Computed values

Q: What does SCAN give for a neutral Li vacancy (site 6 of 6) in Li3TaO4 (P2/c) (48-atom cell, from the pure elements) (remark: doubtful: it includes the strain energy of another functional's geometry)?
A: The formation energy is 5.49 eV.

Task: estimate the hybrid DFT (HSE06) result for the point defect V_Cu (q = 0) (4-fold site) in Ca₂LaCu₄Si₄ (Immm, orthorhombic) (33-atom cell, chemical potentials of the pure elements) (remark: doubtful: it includes the strain energy of another functional's geometry).
Answer: formation energy 1.37 eV

Task: estimate the SevenNet-l3i5+D3(BJ) (machine-learned potential) result for a neutral Se vacancy (site 3 of 3) in a sheet of In3GaSe3S (32-atom cell, from the pure elements).
Answer: formation energy 1.58 eV

Task: estimate the SevenNet-l3i5+D3(BJ) (machine-learned potential) result for the point defect Liᵢ (q = 0) in cesium strontium fluoride (CsSrF₃) (R3̄c, rhombohedral) (30-atom cell, chemical potentials of the pure elements).
Answer: formation energy -0.75 eV

Task: estimate the DFT (PBEsol) result for the point defect V_Sr (q = 0) in BaSrAu₄ (P6/mmm, hexagonal) (24-atom cell, chemical potentials of the pure elements).
Answer: formation energy 3.47 eV

Q: What does OFR2 give for the point defect Ruᵢ (q = 0) in Ca₂RuRh₃Si₄ (P4̄m2, tetragonal) (30-atom cell, chemical potentials of the pure elements) (remark: doubtful: it includes the strain energy of another functional's geometry)?
A: The formation energy is 1.79 eV.

Task: estimate the DFT (PBEsol) result for the point defect Hᵢ (q = 0) in MnAlB (C2/m, monoclinic) (36-atom cell, chemical potentials of the pure elements).
Answer: formation energy 0.31 eV

Task: estimate the DFT (r2SCAN) result for the point defect V_As (q = 0) in BaMnAs₂O₈ (C2/m, monoclinic) (36-atom cell, chemical potentials of the pure elements) (remark: not the ground state).
Answer: formation energy 8.31 eV